Relaxed structures from a DFT study of a neutral C atom on As's site in clean InAs(111)B-2×2

They can include metastable forms and reference structures, such as a clean host or a free molecule. Learned potentials proposed many of the starting structures, and made any amorphous part.

A slab (As71CH18In60, net moment 1 μB), relaxed in r2SCAN+rVV10 with the first 45 atoms held:
150
Lattice="14.8993 0 0 7.4496 12.9031 0 0 0 32.5" pbc="T T F"
H 13.459 0.086 6
H 0.794 1.204 6
H 8.095 3.011 6
H 6.009 4.388 6
H 8.244 5.505 6
H 15.544 7.312 6
H 13.459 8.689 6
H 15.694 9.806 6
H 8.095 11.613 6
As 0 0 6.51
As 7.45 4.301 6.51
As 14.899 8.602 6.51
H 7.45 0 7.4
H 3.725 2.151 7.4
H 11.175 2.151 7.4
H 14.899 4.301 7.4
H 3.725 6.452 7.4
H 11.175 6.452 7.4
H 7.45 8.602 7.4
H 11.175 10.753 7.4
H 18.624 10.753 7.4
In 0 0 9.15
In 7.45 0 9.15
In 3.725 2.151 9.15
In 11.175 2.151 9.15
In 7.45 4.301 9.15
In 14.899 4.301 9.15
In 3.725 6.452 9.15
In 11.175 6.452 9.15
In 7.45 8.602 9.15
In 14.899 8.602 9.15
In 11.175 10.753 9.15
In 18.624 10.753 9.15
As 2.483 0 10.028
As 9.933 0 10.028
As 6.208 2.151 10.028
As 13.658 2.151 10.028
As 2.483 4.301 10.028
As 9.933 4.301 10.028
As 6.208 6.452 10.028
As 13.658 6.452 10.028
As 9.933 8.602 10.028
As 17.383 8.602 10.028
As 6.208 10.753 10.028
As 13.658 10.753 10.028
In 9.916 0.002 12.631
In 17.363 4.301 12.631
In 9.914 8.604 12.632
In 13.681 2.141 12.662
In 6.233 2.16 12.663
In 9.906 4.302 12.677
In 6.232 6.444 12.663
In 13.683 6.461 12.663
In 17.358 8.601 12.678
In 13.684 10.744 12.662
In 6.234 10.761 12.663
In 9.907 12.901 12.678
As 4.972 -0.001 13.515
As 4.956 4.301 13.47
As 12.42 4.301 13.515
As 4.972 8.602 13.519
As 12.407 8.603 13.47
As 19.857 12.901 13.472
As 8.697 2.14 13.578
As 1.246 2.159 13.573
As 16.147 6.44 13.578
As 8.696 6.464 13.575
As 8.696 10.742 13.582
As 16.149 10.764 13.573
In 4.965 4.301 16.072
In 12.418 8.604 16.072
In 19.868 12.9 16.073
In 8.688 2.142 16.219
In 16.133 2.156 16.212
In 12.428 4.301 16.171
In 16.139 6.44 16.219
In 8.686 6.463 16.215
In 4.979 8.604 16.178
In 8.686 10.744 16.225
In 16.143 10.764 16.212
In 12.43 12.9 16.171
As 14.857 0 17.034
As 11.203 2.118 17.013
As 3.746 2.176 17.004
As 7.407 4.303 17.019
As 3.752 6.422 17.018
As 11.2 6.483 17.008
As 14.864 8.604 17.015
As 11.2 10.722 17.018
As 18.651 10.783 17.022
As 14.893 4.297 17.136
As 7.444 8.601 17.147
As 14.896 12.901 17.136
In 11.233 2.062 19.644
In 3.768 2.226 19.632
In 7.343 4.305 19.647
In 11.229 6.541 19.639
In 14.811 8.609 19.641
In 14.795 0.007 19.665
In 3.785 6.371 19.65
In 11.225 10.666 19.65
In 18.675 10.842 19.657
In 14.897 4.296 19.795
In 7.449 8.601 19.808
In 14.902 12.901 19.795
As 9.933 4.301 20.101
As 17.39 8.604 20.146
As 9.929 12.898 20.146
As 9.946 0.007 20.699
As 13.647 2.146 20.713
As 6.194 2.157 20.661
As 2.5 4.298 20.67
As 6.206 6.439 20.708
As 13.66 6.468 20.661
As 9.95 8.598 20.694
As 13.655 10.74 20.684
As 21.102 10.763 20.696
In 9.957 4.263 22.639
In 17.4 8.597 22.692
In 9.932 12.888 22.692
In 6.102 2.324 23.33
In 13.562 6.631 23.33
In 10.15 0.008 23.393
In 13.543 1.967 23.404
In 2.706 4.288 23.35
In 6.094 6.226 23.39
In 10.186 8.587 23.379
In 13.558 10.554 23.361
In 21.003 10.936 23.375
As 1.312 2.022 23.887
As 8.739 2.276 23.896
As 12.285 4.324 23.899
As 8.767 6.322 23.909
As 16.22 6.559 23.872
As 19.742 8.586 23.898
As 16.219 10.628 23.887
As 8.769 10.852 23.894
As 12.285 12.89 23.876
As 4.961 4.258 24.669
As 12.452 8.583 24.668
As 19.87 12.891 24.686
C 9.352 5.309 25.414
As 8.937 3.542 26.059
As 11.089 4.785 26.06
As 16.661 7.339 26.147
As 11.387 12.898 26.15
As 1.78 1.24 26.156
As 18.818 8.586 26.163
As 16.66 9.831 26.156
As 9.229 11.652 26.16

A slab (As71CH18In60), relaxed in r2SCAN+rVV10 with the first 45 atoms held:
150
Lattice="14.8993 0 0 7.4496 12.9031 0 0 0 32.5" pbc="T T F"
H 13.459 0.086 6
H 0.794 1.204 6
H 8.095 3.011 6
H 6.009 4.388 6
H 8.244 5.505 6
H 15.544 7.312 6
H 13.459 8.689 6
H 15.694 9.806 6
H 8.095 11.613 6
As 0 0 6.51
As 7.45 4.301 6.51
As 14.899 8.602 6.51
H 7.45 0 7.4
H 3.725 2.151 7.4
H 11.175 2.151 7.4
H 14.899 4.301 7.4
H 3.725 6.452 7.4
H 11.175 6.452 7.4
H 7.45 8.602 7.4
H 11.175 10.753 7.4
H 18.624 10.753 7.4
In 0 0 9.15
In 7.45 0 9.15
In 3.725 2.151 9.15
In 11.175 2.151 9.15
In 7.45 4.301 9.15
In 14.899 4.301 9.15
In 3.725 6.452 9.15
In 11.175 6.452 9.15
In 7.45 8.602 9.15
In 14.899 8.602 9.15
In 11.175 10.753 9.15
In 18.624 10.753 9.15
As 2.483 0 10.028
As 9.933 0 10.028
As 6.208 2.151 10.028
As 13.658 2.151 10.028
As 2.483 4.301 10.028
As 9.933 4.301 10.028
As 6.208 6.452 10.028
As 13.658 6.452 10.028
As 9.933 8.602 10.028
As 17.383 8.602 10.028
As 6.208 10.753 10.028
As 13.658 10.753 10.028
In 17.363 4.3 12.631
In 9.917 8.602 12.632
In 17.368 12.9 12.631
In 2.459 0.001 12.676
In 13.684 2.137 12.662
In 6.233 2.157 12.665
In 9.908 4.298 12.676
In 6.232 6.44 12.663
In 13.685 6.459 12.665
In 17.355 8.6 12.676
In 13.685 10.744 12.662
In 6.232 10.764 12.665
As 12.405 0.002 13.488
As 4.954 4.3 13.476
As 12.422 4.298 13.514
As 4.968 8.602 13.511
As 12.409 8.604 13.476
As 12.42 12.901 13.521
As 8.699 2.137 13.578
As 1.247 2.16 13.58
As 16.149 6.44 13.584
As 8.698 6.461 13.571
As 8.698 10.745 13.574
As 16.148 10.763 13.58
In 12.412 0.008 16.094
In 4.961 4.296 16.079
In 12.424 8.605 16.079
In 8.695 2.134 16.219
In 16.138 2.155 16.222
In 12.431 4.292 16.171
In 16.149 6.439 16.228
In 8.69 6.458 16.211
In 4.974 8.599 16.166
In 8.693 10.746 16.215
In 16.141 10.759 16.222
In 12.425 12.891 16.18
As 14.858 0.001 17.037
As 3.748 2.173 17.025
As 7.408 4.297 17.012
As 3.759 6.423 17.042
As 11.204 6.479 17.001
As 14.866 8.602 17.036
As 11.197 10.717 17.042
As 18.65 10.782 17.026
As 11.196 2.131 17.053
As 14.895 4.301 17.141
As 7.441 8.606 17.113
As 14.892 12.9 17.141
In 7.354 4.309 19.636
In 11.22 6.534 19.629
In 11.215 2.092 19.7
In 3.779 2.213 19.661
In 3.809 6.363 19.685
In 14.817 8.593 19.669
In 11.219 10.64 19.686
In 18.686 10.831 19.661
In 22.249 12.895 19.67
In 7.442 0.002 19.804
In 14.899 4.307 19.804
In 7.457 8.586 19.768
As 9.918 4.328 20.179
As 17.397 8.599 20.165
As 9.93 12.889 20.165
As 9.942 0.002 20.691
As 13.654 2.147 20.705
As 6.201 2.17 20.694
As 2.504 4.296 20.686
As 6.237 6.445 20.717
As 13.646 6.468 20.694
As 9.928 8.574 20.705
As 13.654 10.735 20.7
As 6.208 10.754 20.699
In 9.753 4.616 22.725
In 17.456 8.594 22.72
In 9.908 12.838 22.72
In 10.129 0.036 23.383
In 13.53 2 23.393
In 6.133 2.326 23.392
In 2.793 4.318 23.37
In 6.561 6.239 23.412
In 13.546 6.605 23.392
In 9.943 8.191 23.404
In 13.49 10.494 23.381
In 21.013 10.918 23.399
As 8.781 2.376 23.84
As 12.178 4.337 23.843
C 8.791 6.283 23.829
As 1.33 2.033 23.88
As 16.231 6.565 23.888
As 4.934 8.525 23.874
As 16.201 10.619 23.88
As 8.776 10.744 23.871
As 12.275 12.883 23.892
As 5.088 4.378 24.627
As 12.287 8.533 24.628
As 12.41 0.007 24.664
As 9.054 5.827 25.725
As 1.737 1.187 26.148
As 9.056 3.322 26.077
As 11.221 4.571 26.08
As 18.884 8.588 26.135
As 16.73 9.842 26.148
As 9.194 11.597 26.133
As 16.718 7.349 26.159
As 11.35 12.853 26.161

A slab (As71CH18In60, net moment 1 μB), relaxed in r2SCAN+rVV10 with the first 45 atoms held:
150
Lattice="14.8993 0 0 7.4496 12.9031 0 0 0 32.5" pbc="T T F"
H 13.459 0.086 6
H 0.794 1.204 6
H 8.095 3.011 6
H 6.009 4.388 6
H 8.244 5.505 6
H 15.544 7.312 6
H 13.459 8.689 6
H 15.694 9.806 6
H 8.095 11.613 6
As 0 0 6.51
As 7.45 4.301 6.51
As 14.899 8.602 6.51
H 7.45 0 7.4
H 3.725 2.151 7.4
H 11.175 2.151 7.4
H 14.899 4.301 7.4
H 3.725 6.452 7.4
H 11.175 6.452 7.4
H 7.45 8.602 7.4
H 11.175 10.753 7.4
H 18.624 10.753 7.4
In 0 0 9.15
In 7.45 0 9.15
In 3.725 2.151 9.15
In 11.175 2.151 9.15
In 7.45 4.301 9.15
In 14.899 4.301 9.15
In 3.725 6.452 9.15
In 11.175 6.452 9.15
In 7.45 8.602 9.15
In 14.899 8.602 9.15
In 11.175 10.753 9.15
In 18.624 10.753 9.15
As 2.483 0 10.028
As 9.933 0 10.028
As 6.208 2.151 10.028
As 13.658 2.151 10.028
As 2.483 4.301 10.028
As 9.933 4.301 10.028
As 6.208 6.452 10.028
As 13.658 6.452 10.028
As 9.933 8.602 10.028
As 17.383 8.602 10.028
As 6.208 10.753 10.028
As 13.658 10.753 10.028
In 9.917 -0.001 12.632
In 17.363 4.301 12.632
In 9.917 8.604 12.632
In 2.457 0.001 12.677
In 13.681 2.141 12.663
In 6.233 2.159 12.663
In 9.905 4.301 12.677
In 6.234 6.444 12.662
In 13.68 6.462 12.663
In 17.357 8.601 12.677
In 13.683 10.741 12.663
In 6.233 10.765 12.663
As 12.407 0 13.481
As 4.957 4.301 13.469
As 12.419 4.301 13.513
As 4.972 8.604 13.512
As 12.407 8.602 13.481
As 12.421 12.901 13.512
As 8.698 2.138 13.575
As 16.145 2.161 13.575
As 16.145 6.441 13.575
As 8.698 6.463 13.575
As 8.698 10.743 13.576
As 16.148 10.762 13.575
In 12.417 0 16.085
In 4.967 4.301 16.071
In 12.416 8.602 16.085
In 8.69 2.139 16.216
In 16.134 2.159 16.215
In 12.424 4.301 16.168
In 16.134 6.443 16.216
In 8.69 6.463 16.215
In 4.98 8.605 16.168
In 8.69 10.747 16.216
In 16.14 10.758 16.215
In 12.43 12.9 16.168
As 14.861 -0.001 17.033
As 11.2 2.124 17.022
As 3.75 2.176 17.003
As 7.412 4.3 17.015
As 3.749 6.425 17.004
As 11.2 6.478 17.021
As 14.861 8.602 17.033
As 11.199 10.726 17.022
As 18.649 10.779 17.021
As 14.889 4.3 17.131
As 7.445 8.605 17.131
As 14.895 12.899 17.131
In 3.783 2.239 19.632
In 7.343 4.301 19.64
In 3.783 6.364 19.632
In 14.807 -0.001 19.663
In 11.226 2.076 19.655
In 11.226 6.527 19.654
In 14.807 8.603 19.663
In 11.224 10.677 19.655
In 18.674 10.829 19.654
In 14.897 4.301 19.788
In 7.449 8.603 19.787
In 14.898 12.901 19.788
As 2.489 0.008 20.161
As 9.924 4.301 20.161
As 17.388 8.593 20.161
As 9.946 0.002 20.676
As 13.656 2.141 20.69
As 6.206 2.155 20.674
As 2.494 4.301 20.66
As 6.206 6.445 20.674
As 13.656 6.459 20.689
As 9.946 8.6 20.676
As 13.653 10.745 20.69
As 21.103 10.758 20.689
In 2.5 0.026 22.708
In 9.906 4.301 22.708
In 17.399 8.577 22.708
In 2.82 4.301 23.343
In 10.137 0.014 23.357
In 13.569 1.967 23.367
In 6.042 2.44 23.353
In 6.041 6.161 23.353
In 13.571 6.633 23.367
In 10.137 8.587 23.357
In 13.544 10.585 23.368
In 20.995 10.92 23.367
C 4.967 4.3 23.704
As 4.844 0.051 23.917
As 1.349 2.07 23.913
As 8.71 2.282 23.912
As 12.271 4.301 23.884
As 8.709 6.319 23.913
As 16.25 6.532 23.912
As 19.744 8.55 23.916
As 16.215 10.626 23.881
As 8.767 10.879 23.879
As 12.414 8.601 24.654
As 19.864 12.902 24.654
As 1.759 1.238 26.179
As 9.222 3.054 26.179
As 11.379 4.3 26.158
As 9.223 5.547 26.18
As 16.659 7.363 26.179
As 18.818 8.61 26.181
As 16.66 9.855 26.157
As 9.21 11.65 26.156
As 11.367 12.895 26.182

A slab (As71CH18In60), relaxed in r2SCAN+rVV10 with the first 45 atoms held:
150
Lattice="14.8993 0 0 7.4496 12.9031 0 0 0 32.5" pbc="T T F"
H 13.459 0.086 6
H 0.794 1.204 6
H 8.095 3.011 6
H 6.009 4.388 6
H 8.244 5.505 6
H 15.544 7.312 6
H 13.459 8.689 6
H 15.694 9.806 6
H 8.095 11.613 6
As 0 0 6.51
As 7.45 4.301 6.51
As 14.899 8.602 6.51
H 7.45 0 7.4
H 3.725 2.151 7.4
H 11.175 2.151 7.4
H 14.899 4.301 7.4
H 3.725 6.452 7.4
H 11.175 6.452 7.4
H 7.45 8.602 7.4
H 11.175 10.753 7.4
H 18.624 10.753 7.4
In 0 0 9.15
In 7.45 0 9.15
In 3.725 2.151 9.15
In 11.175 2.151 9.15
In 7.45 4.301 9.15
In 14.899 4.301 9.15
In 3.725 6.452 9.15
In 11.175 6.452 9.15
In 7.45 8.602 9.15
In 14.899 8.602 9.15
In 11.175 10.753 9.15
In 18.624 10.753 9.15
As 2.483 0 10.028
As 9.933 0 10.028
As 6.208 2.151 10.028
As 13.658 2.151 10.028
As 2.483 4.301 10.028
As 9.933 4.301 10.028
As 6.208 6.452 10.028
As 13.658 6.452 10.028
As 9.933 8.602 10.028
As 17.383 8.602 10.028
As 6.208 10.753 10.028
As 13.658 10.753 10.028
In 2.485 4.298 12.636
In 9.92 8.602 12.631
In 17.369 12.898 12.631
In 13.685 2.135 12.662
In 6.23 2.159 12.661
In 9.907 4.298 12.674
In 6.231 6.438 12.662
In 13.683 6.462 12.661
In 17.357 8.6 12.676
In 13.674 10.725 12.667
In 6.224 10.776 12.667
In 9.908 12.901 12.676
As 12.399 0.014 13.511
As 4.973 4.301 13.512
As 12.423 4.3 13.5
As 4.972 8.606 13.508
As 12.399 8.588 13.512
As 12.422 12.898 13.508
As 8.695 2.136 13.563
As 1.251 2.163 13.573
As 16.149 6.437 13.571
As 8.696 6.464 13.564
As 8.692 10.743 13.571
As 16.142 10.761 13.573
In 12.395 0.037 16.127
In 5.017 4.295 16.128
In 12.413 4.297 16.15
In 12.396 8.555 16.128
In 8.699 2.152 16.197
In 16.141 2.167 16.214
In 8.7 6.439 16.198
In 16.141 6.425 16.21
In 4.992 8.604 16.163
In 8.68 10.733 16.211
In 16.129 10.762 16.214
In 12.442 12.891 16.163
As 14.86 0.006 17.018
As 3.758 2.172 17.008
As 3.757 6.427 17.005
As 14.86 8.593 17.019
As 11.194 10.72 17.005
As 18.644 10.783 17.007
As 7.449 0.009 17.136
As 11.175 2.167 17.078
As 7.461 4.3 17.092
As 14.881 4.3 17.135
As 11.176 6.434 17.081
As 7.449 8.591 17.135
In 14.776 0.042 19.645
In 3.84 2.228 19.637
In 3.839 6.357 19.634
In 14.775 8.548 19.646
In 11.21 10.613 19.634
In 18.654 10.876 19.637
In 11.013 2.442 19.721
In 7.797 4.293 19.73
In 11.014 6.148 19.723
In 14.896 4.293 19.807
In 7.454 8.591 19.807
In 14.905 12.9 19.808
As 17.385 8.596 20.111
As 9.938 12.899 20.111
C 9.937 4.299 20.282
As 9.97 0.107 20.619
As 6.29 2.233 20.634
As 13.548 2.174 20.633
As 2.516 4.298 20.647
As 6.287 6.365 20.631
As 13.547 6.422 20.635
As 9.971 8.493 20.618
As 13.647 10.725 20.661
As 21.095 10.775 20.661
In 9.939 4.299 22.457
In 17.387 8.598 22.659
In 9.939 12.899 22.659
In 10.15 0.009 23.291
In 13.543 1.968 23.302
In 6.121 2.339 23.304
In 2.723 4.293 23.328
In 6.121 6.252 23.301
In 13.542 6.623 23.305
In 10.152 8.577 23.291
In 13.546 10.543 23.339
In 20.995 10.951 23.338
As 4.841 -0.001 23.847
As 1.308 2.03 23.843
As 8.783 2.297 23.78
As 12.248 4.297 23.785
As 8.782 6.297 23.78
As 16.208 6.562 23.843
As 19.74 8.594 23.846
As 16.214 10.637 23.843
As 8.765 10.858 23.842
As 12.404 0.016 24.623
As 4.988 4.299 24.625
As 12.405 8.581 24.625
As 3.926 0.002 26.117
As 1.762 1.236 26.115
As 9.218 3.052 26.055
As 11.372 4.297 26.058
As 9.219 5.54 26.055
As 16.661 7.354 26.115
As 18.826 8.589 26.116
As 16.675 9.845 26.114
As 9.223 11.648 26.114

A slab (As71CH18In60), relaxed in r2SCAN+rVV10 with the first 45 atoms held:
150
Lattice="14.8993 0 0 7.4496 12.9031 0 0 0 32.5" pbc="T T F"
H 13.459 0.086 6
H 0.794 1.204 6
H 8.095 3.011 6
H 6.009 4.388 6
H 8.244 5.505 6
H 15.544 7.312 6
H 13.459 8.689 6
H 15.694 9.806 6
H 8.095 11.613 6
As 0 0 6.51
As 7.45 4.301 6.51
As 14.899 8.602 6.51
H 7.45 0 7.4
H 3.725 2.151 7.4
H 11.175 2.151 7.4
H 14.899 4.301 7.4
H 3.725 6.452 7.4
H 11.175 6.452 7.4
H 7.45 8.602 7.4
H 11.175 10.753 7.4
H 18.624 10.753 7.4
In 0 0 9.15
In 7.45 0 9.15
In 3.725 2.151 9.15
In 11.175 2.151 9.15
In 7.45 4.301 9.15
In 14.899 4.301 9.15
In 3.725 6.452 9.15
In 11.175 6.452 9.15
In 7.45 8.602 9.15
In 14.899 8.602 9.15
In 11.175 10.753 9.15
In 18.624 10.753 9.15
As 2.483 0 10.028
As 9.933 0 10.028
As 6.208 2.151 10.028
As 13.658 2.151 10.028
As 2.483 4.301 10.028
As 9.933 4.301 10.028
As 6.208 6.452 10.028
As 13.658 6.452 10.028
As 9.933 8.602 10.028
As 17.383 8.602 10.028
As 6.208 10.753 10.028
As 13.658 10.753 10.028
In 9.91 0.009 12.635
In 17.366 4.3 12.632
In 9.914 8.601 12.632
In 13.685 2.138 12.661
In 6.235 2.158 12.663
In 9.906 4.298 12.676
In 6.236 6.438 12.66
In 13.698 6.458 12.666
In 17.358 8.597 12.677
In 13.685 10.74 12.661
In 6.236 10.758 12.662
In 9.901 12.889 12.68
As 12.405 0 13.471
As 4.958 4.301 13.475
As 12.423 4.302 13.507
As 4.972 8.6 13.509
As 12.409 8.599 13.47
As 12.419 12.9 13.508
As 8.691 2.149 13.6
As 1.248 2.157 13.574
As 16.159 6.44 13.601
As 8.698 6.461 13.574
As 8.691 10.73 13.601
As 16.149 10.764 13.573
In 4.983 4.319 16.076
In 12.419 8.588 16.072
In 19.863 12.892 16.073
In 1.245 2.149 16.214
In 12.428 4.306 16.163
In 8.665 6.459 16.213
In 4.996 8.573 16.163
In 16.151 10.76 16.213
In 12.423 12.899 16.163
In 8.669 2.173 16.252
In 16.181 6.437 16.253
In 8.669 10.701 16.255
As 11.198 2.126 17.004
As 3.756 2.185 17.003
As 11.188 6.48 17.011
As 14.865 8.602 17.016
As 11.197 10.717 17.01
As 18.659 10.768 17.011
As 22.306 12.896 17.022
As 7.44 0.002 17.125
As 7.392 4.331 17.098
As 14.896 4.299 17.126
As 3.785 6.422 17.089
As 7.423 8.57 17.206
In 11.21 2.094 19.635
In 3.787 2.233 19.637
In 11.219 6.514 19.649
In 14.843 8.591 19.645
In 11.193 10.627 19.642
In 18.679 10.81 19.65
In 4.124 6.383 19.747
In 22.245 12.846 19.651
In 7.436 0.038 19.783
In 14.945 4.306 19.784
In 7.203 4.606 19.753
In 7.26 8.262 19.896
As 9.85 4.319 20.084
As 17.445 8.535 20.084
As 9.936 12.898 20.125
As 6.226 2.252 20.631
As 2.568 4.362 20.619
C 6.194 6.423 20.572
As 9.856 8.562 20.631
As 6.222 10.664 20.644
As 9.948 0.001 20.652
As 13.659 2.135 20.663
As 13.657 6.461 20.669
As 13.649 10.742 20.663
In 9.961 4.316 22.629
In 17.387 8.627 22.63
In 9.932 12.892 22.674
In 6.095 6.245 22.802
In 10.157 0.004 23.334
In 13.555 1.957 23.346
In 6.088 2.362 23.298
In 2.731 4.297 23.291
In 13.557 6.644 23.349
In 10.153 8.571 23.295
In 13.552 10.561 23.346
In 20.982 10.923 23.304
As 8.707 6.337 23.736
As 19.764 8.555 23.742
As 8.76 2.279 23.816
As 16.223 6.571 23.819
As 4.838 0.013 23.859
As 1.323 2.04 23.855
As 12.28 4.305 23.87
As 16.221 10.633 23.865
As 8.756 10.855 23.852
As 5.057 4.462 24.45
As 12.4 8.605 24.635
As 19.873 12.89 24.633
As 9.105 5.572 26.027
As 18.904 8.519 26.032
As 1.767 1.242 26.127
As 9.159 3.087 26.087
As 11.294 4.369 26.114
As 16.723 7.323 26.089
As 16.767 9.813 26.111
As 9.217 11.653 26.12
As 11.375 12.9 26.129

A slab (As71CH18In60), relaxed in r2SCAN+rVV10 with the first 45 atoms held:
150
Lattice="14.8993 0 0 7.4496 12.9031 0 0 0 32.5" pbc="T T F"
H 13.459 0.086 6
H 0.794 1.204 6
H 8.095 3.011 6
H 6.009 4.388 6
H 8.244 5.505 6
H 15.544 7.312 6
H 13.459 8.689 6
H 15.694 9.806 6
H 8.095 11.613 6
As 0 0 6.51
As 7.45 4.301 6.51
As 14.899 8.602 6.51
H 7.45 0 7.4
H 3.725 2.151 7.4
H 11.175 2.151 7.4
H 14.899 4.301 7.4
H 3.725 6.452 7.4
H 11.175 6.452 7.4
H 7.45 8.602 7.4
H 11.175 10.753 7.4
H 18.624 10.753 7.4
In 0 0 9.15
In 7.45 0 9.15
In 3.725 2.151 9.15
In 11.175 2.151 9.15
In 7.45 4.301 9.15
In 14.899 4.301 9.15
In 3.725 6.452 9.15
In 11.175 6.452 9.15
In 7.45 8.602 9.15
In 14.899 8.602 9.15
In 11.175 10.753 9.15
In 18.624 10.753 9.15
As 2.483 0 10.028
As 9.933 0 10.028
As 6.208 2.151 10.028
As 13.658 2.151 10.028
As 2.483 4.301 10.028
As 9.933 4.301 10.028
As 6.208 6.452 10.028
As 13.658 6.452 10.028
As 9.933 8.602 10.028
As 17.383 8.602 10.028
As 6.208 10.753 10.028
As 13.658 10.753 10.028
In 9.896 0.034 12.643
In 2.518 4.297 12.645
In 9.896 8.559 12.643
In 13.687 2.146 12.66
In 6.246 2.182 12.658
In 9.882 4.298 12.672
In 6.248 6.41 12.658
In 13.685 6.446 12.659
In 17.368 8.604 12.674
In 13.676 10.742 12.66
In 6.225 10.754 12.66
In 9.918 12.893 12.674
As 4.979 0.01 13.506
As 12.4 0.006 13.458
As 12.408 4.299 13.506
As 4.979 8.588 13.506
As 12.4 8.593 13.458
As 1.258 2.163 13.558
As 8.679 2.169 13.641
As 4.992 4.3 13.564
As 8.68 6.432 13.643
As 16.156 6.437 13.555
As 8.695 10.731 13.558
As 16.144 10.772 13.56
In 12.385 0.035 16.057
In 12.382 8.55 16.057
In 4.99 0.001 16.165
In 1.295 2.166 16.193
In 5.358 4.291 16.186
In 12.422 4.291 16.165
In 16.191 6.423 16.19
In 4.988 8.584 16.166
In 8.676 10.684 16.193
In 16.122 10.809 16.196
In 8.502 2.468 16.302
In 8.503 6.123 16.305
As 3.827 2.24 16.96
As 11.1 2.151 16.961
C 7.421 4.3 16.991
As 3.823 6.354 16.957
As 11.101 6.442 16.962
As 14.859 8.599 16.97
As 11.199 10.714 16.98
As 18.647 10.785 16.979
As 22.312 12.902 16.969
As 7.465 0.099 17.087
As 14.901 4.298 17.103
As 7.465 8.502 17.085
In 7.367 4.296 19.208
In 11.232 2.085 19.58
In 3.804 2.216 19.582
In 3.805 6.367 19.579
In 11.228 6.501 19.582
In 14.805 8.597 19.594
In 11.229 10.651 19.607
In 18.674 10.837 19.606
In 22.256 12.894 19.593
In 7.43 0.014 19.733
In 7.432 8.576 19.732
In 14.911 4.294 19.757
As 9.889 4.295 20.056
As 17.389 8.594 20.084
As 9.939 12.898 20.085
As 9.941 0.012 20.617
As 13.653 2.132 20.634
As 6.252 2.24 20.552
As 2.515 4.296 20.613
As 6.251 6.357 20.552
As 13.652 6.461 20.635
As 9.942 8.582 20.619
As 13.66 10.741 20.637
As 21.106 10.756 20.635
In 2.478 0 22.629
In 9.884 4.296 22.598
In 17.377 8.594 22.628
In 6.109 2.363 23.233
In 6.109 6.226 23.233
In 13.54 1.954 23.31
In 2.714 4.294 23.285
In 13.54 6.635 23.311
In 10.163 8.596 23.291
In 13.552 10.555 23.313
In 21.003 10.937 23.312
In 17.612 12.895 23.289
As 4.846 0.013 23.787
As 1.308 2.036 23.823
As 8.755 2.255 23.813
As 12.25 4.295 23.789
As 8.754 6.335 23.815
As 16.208 6.555 23.821
As 19.745 8.577 23.785
As 16.218 10.627 23.833
As 8.769 10.866 23.832
As 4.981 4.295 24.583
As 12.414 8.599 24.618
As 19.863 12.895 24.616
As 3.955 0.026 26.066
As 1.788 1.253 26.09
As 9.202 3.048 26.081
As 11.36 4.293 26.067
As 9.203 5.538 26.082
As 16.688 7.335 26.088
As 18.855 8.561 26.065
As 16.708 9.826 26.094
As 9.255 11.665 26.094
